First-principles data

TiNH in F4̄3m, cubic, applied [001]–[110] shear of +1.5% by HSE03 -> theoretical Eg 1.1 eV